DFT results

With PBEsol+DMFT, we obtain for RhAl3 (Pm-3n) a largest local d moment surviving at long times in the paramagnet of 0.040 Bohr magnetons, a largest instantaneous d-shell magnetic moment of 1.147 Bohr magnetons and a ratio of the quasiparticle effective mass to the band mass of 1.041.

With PBEsol+DMFT, we obtain for Sc3Pd2Al3Si (P-62m) a largest local d moment surviving at long times in the paramagnet of 0.000 Bohr magnetons, a largest instantaneous d-shell magnetic moment of 0.748 Bohr magnetons and a ratio of the quasiparticle effective mass to the band mass of 1.003.

Calculations on TiSi4C5 (I-4m2) with PBEsol+DMFT yield a largest local d moment surviving at long times in the paramagnet of 0.036 Bohr magnetons and a largest instantaneous d-shell magnetic moment of 1.442 Bohr magnetons.

Calculations on MnFeAl4 (P4/mmm) with PBEsol+DMFT yield a largest local d moment surviving at long times in the paramagnet of 1.063 Bohr magnetons, a largest instantaneous d-shell magnetic moment of 2.092 Bohr magnetons and a ratio of the quasiparticle effective mass to the band mass of 2.233.

With PBEsol+DMFT, we obtain for NaSrRhF6 (P312) a largest local d moment surviving at long times in the paramagnet of 0.000 Bohr magnetons and a largest instantaneous d-shell magnetic moment of 0.781 Bohr magnetons.

With PBEsol+DMFT, we obtain for Hf2VMo2 (R-3m) a largest local d moment surviving at long times in the paramagnet of 0.405 Bohr magnetons, a largest instantaneous d-shell magnetic moment of 1.967 Bohr magnetons and a ratio of the quasiparticle effective mass to the band mass of 1.173.

Calculations on Cr6AlGe (Pm-3) with PBEsol+DMFT yield a largest local d moment surviving at long times in the paramagnet of 0.198 Bohr magnetons, a largest instantaneous d-shell magnetic moment of 1.972 Bohr magnetons and a ratio of the quasiparticle effective mass to the band mass of 1.289.

Calculations on PdPtH6 (R-3) with PBEsol+DMFT yield a largest local d moment surviving at long times in the paramagnet of 0.029 Bohr magnetons, a largest instantaneous d-shell magnetic moment of 0.813 Bohr magnetons and a ratio of the quasiparticle effective mass to the band mass of 1.021.

With PBEsol+DMFT, we obtain for ScIrCoIn (F-43m) a largest local d moment surviving at long times in the paramagnet of 0.309 Bohr magnetons, a largest instantaneous d-shell magnetic moment of 1.461 Bohr magnetons and a ratio of the quasiparticle effective mass to the band mass of 1.613.

Calculations on Ca2VI6 (P-31m) with PBEsol+DMFT yield a largest local d moment surviving at long times in the paramagnet of 3.014 Bohr magnetons and a largest instantaneous d-shell magnetic moment of 3.095 Bohr magnetons.

With PBEsol+DMFT, we obtain for Fe2Zn2OS3 (C222) a largest local d moment surviving at long times in the paramagnet of 2.231 Bohr magnetons and a largest instantaneous d-shell magnetic moment of 2.611 Bohr magnetons.

Calculations on VPtS2Se2 (P3m1) with PBEsol+DMFT yield a largest local d moment surviving at long times in the paramagnet of 1.033 Bohr magnetons, a largest instantaneous d-shell magnetic moment of 2.012 Bohr magnetons and a ratio of the quasiparticle effective mass to the band mass of 1.900.

Calculations on LaCoP (I41md) (-1.6% (001) biaxial strain) with PBEsol+DMFT yield a largest local d moment surviving at long times in the paramagnet of 0.347 Bohr magnetons, a largest instantaneous d-shell magnetic moment of 1.452 Bohr magnetons and a ratio of the quasiparticle effective mass to the band mass of 1.462.

Calculations on MnRhCoSi (F-43m) with PBEsol+DMFT yield a largest local d moment surviving at long times in the paramagnet of 3.617 Bohr magnetons and a largest instantaneous d-shell magnetic moment of 3.762 Bohr magnetons.

Calculations on niobium(II) oxide (NbO) (R-3m) (lattice parameters set to VO values) with PBEsol+DMFT yield a largest local d moment surviving at long times in the paramagnet of 0.040 Bohr magnetons, a largest instantaneous d-shell magnetic moment of 1.505 Bohr magnetons and a ratio of the quasiparticle effective mass to the band mass of 1.093.

With PBEsol+DMFT, we obtain for HfRu2Cd (P4/mmm) a largest local d moment surviving at long times in the paramagnet of 0.246 Bohr magnetons, a largest instantaneous d-shell magnetic moment of 1.461 Bohr magnetons and a ratio of the quasiparticle effective mass to the band mass of 1.324.

Calculations on Ba2Ni2In (R-3m) with PBEsol+DMFT yield a largest local d moment surviving at long times in the paramagnet of 0.059 Bohr magnetons, a largest instantaneous d-shell magnetic moment of 0.920 Bohr magnetons and a ratio of the quasiparticle effective mass to the band mass of 1.143.

With PBEsol+DMFT, we obtain for PdAuO2 (R-3m) a largest local d moment surviving at long times in the paramagnet of 0.058 Bohr magnetons and a largest instantaneous d-shell magnetic moment of 0.691 Bohr magnetons.

Calculations on 1T-titanium(IV) telluride (P-3m1) with PBEsol+DMFT yield a largest local d moment surviving at long times in the paramagnet of 0.110 Bohr magnetons, a largest instantaneous d-shell magnetic moment of 1.546 Bohr magnetons and a ratio of the quasiparticle effective mass to the band mass of 1.151.

With PBEsol+DMFT, we obtain for CaFeOS (P21) a largest local d moment surviving at long times in the paramagnet of 3.788 Bohr magnetons and a largest instantaneous d-shell magnetic moment of 3.819 Bohr magnetons.

With PBEsol+DMFT, we obtain for BaRhO2 (Cmcm) a largest local d moment surviving at long times in the paramagnet of 0.286 Bohr magnetons, a largest instantaneous d-shell magnetic moment of 1.228 Bohr magnetons and a ratio of the quasiparticle effective mass to the band mass of 1.520.

With PBEsol+DMFT, we obtain for V4AuC2P (P-6m2) (lattice parameters set to Ta4AuC2P values) a largest local d moment surviving at long times in the paramagnet of 0.388 Bohr magnetons, a largest instantaneous d-shell magnetic moment of 1.894 Bohr magnetons and a ratio of the quasiparticle effective mass to the band mass of 1.326.

Calculations on L12 FePd3 (Pm-3m) with PBEsol+DMFT yield a largest local d moment surviving at long times in the paramagnet of 3.013 Bohr magnetons and a largest instantaneous d-shell magnetic moment of 3.118 Bohr magnetons.

Calculations on TiSi2C3 (Pmm2) with PBEsol+DMFT yield a largest local d moment surviving at long times in the paramagnet of 0.000 Bohr magnetons and a largest instantaneous d-shell magnetic moment of 1.437 Bohr magnetons.